Calculated properties

When the point defect Pb_Cu (site 1 of 2) in orthorhombic copper selenophosphate (Cu3PSe4) (Pmn21) (1 out of 12) is calculated with LDA (remark: doubtful: it includes the strain energy of another functional's geometry), the substitution energy is 0.9 eV. We ran r²SCAN on Ag substituting for Pt (next to 4 Au and 8 Pt) in Pt6AuIn (P4/mmm) (1 in 24) and found that its substitution energy is 0.1 eV. When the point defect Si_B (site 2 of 2) in orthorhombic copper tetraborate (CuB4O7) (Cmcm) (1 out of 16) is calculated with SevenNet-l3i5 (machine-learned potential), the substitution energy is -0.5 eV. We ran OFR2 on Pb substituting for Ge (next to 6 Pd and 3 Sc) in ScPdGe (P31m) (1 in 9) (remark: doubtful: it includes the strain energy of another functional's geometry) and found that its substitution energy is 1.2 eV. When the point defect Zr_Ti (next to 8 Al, 1 Ta and 3 Ti) in orthorhombic Ti5TaAl6 (Cmmm) (1 out of 15) is calculated with mBEEF (remark: doubtful: it includes the strain energy of another functional's geometry), the substitution energy is 0.1 eV. When the point defect Ni_Co in tetragonal La5CoSn (P4/mmm) (1 out of 4) is calculated with vdW-DF-C09 (remark: doubtful: it includes the strain energy of another functional's geometry), the substitution energy is -0.2 eV. We ran r²SCAN on the point defect Hg_Ag (site 1 of 2) in tetragonal Ag2CuAsS4 (I-4) (1 out of 8) and found that its substitution energy is 0.8 eV. When the point defect Cr_Mn (5-fold site) in tetragonal Mn4N3 (I4/mmm) (1 out of 20) is calculated with r²SCAN, the substitution energy is -0.3 eV. We ran optPBE-vdW on the point defect Li_Mg in tetragonal Mg2Pt9Sb (P4/mmm) (1 out of 8) and found that its substitution energy is 0.9 eV. We ran r²SCAN on the point defect Fe_Mo (site 2 of 4) in tetragonal ordered W0.375Mo0.625 (P4mm) (1 out of 20) and found that its substitution energy is 0.7 eV. When the point defect Cu_V in t-lanthanum vanadate (1 out of 6) is calculated with r²SCAN, the substitution energy is 11.6 eV. We ran MACE-MPA-0 (machine-learned potential) on Sb substituting for In (11-fold site) in Pd2In3 (P-3m1) (1 in 18) and found that its substitution energy is 0.3 eV. When the point defect S_C (6-fold site) in rhombohedral aluminum carbide (R-3m) (1 out of 21) is calculated with rev-vdW-DF2 (remark: doubtful: it includes the strain energy of another functional's geometry), the substitution energy is 1.2 eV. We ran r2SCAN+SOC on S substituting for Se (next to 1 Cd, 2 Hg and 1 Zn) in Cd2HgZn3Se6 (Cm) (1 in 18) (remark: doubtful: it includes the strain energy of another functional's geometry) and found that its substitution energy is -0.1 eV. When the point defect Si_Sn in rhombohedral Fe2TlSnO6 (R3) (1 out of 4) is calculated with r²SCAN, the substitution energy is -2.4 eV. When Co substituting for Pt in PtIn6 (P4/mmm) (1 in 4) is calculated with r²SCAN, the substitution energy is 1.9 eV. We ran BEEF-vdW on the point defect Ge_Ga in orthorhombic AuAg4Ga (Amm2) (1 out of 6) (remark: doubtful: it includes the strain energy of another functional's geometry) and found that its substitution energy is 0.4 eV. When Cr substituting for Fe (next to 8 Fe) in Fe6Si (R-3m) (1 in 24) is calculated with r²SCAN (remark: doubtful), the substitution energy is 0.7 eV. We ran r2SCAN+SOC on the point defect Cd_Nb in hexagonal NbAu2 (P6/mmm) (1 out of 9) (remark: doubtful) and found that its substitution energy is 1.0 eV. When the point defect Ga_Fe in rhombohedral MnFe2Ni2 (R-3m) (1 out of 14) is calculated with HSE06 (remark: doubtful: it includes the strain energy of another functional's geometry), the substitution energy is -0.6 eV. We ran HSE06 on the point defect W_Cu in stannite Cu2HgSnTe4 (1 out of 8) (remark: doubtful: it includes the strain energy of another functional's geometry) and found that its substitution energy is 4.0 eV. We ran PBEsol on P substituting for Te (site 1 of 2) in Cu2CdGeSTe3 (Cm) (1 in 12) and found that its substitution energy is 0.5 eV. When the point defect Bi_As in tetragonal BaRh2GaAs (I4mm) (1 out of 5) is calculated with optPBE-vdW (remark: doubtful: it includes the strain energy of another functional's geometry), the substitution energy is 1.3 eV. When the point defect O_N (site 4 of 4) in orthorhombic YScN2 (Cmmm) (1 out of 24) is calculated with MACE-MPA-0 (machine-learned potential), the substitution energy is -3.5 eV.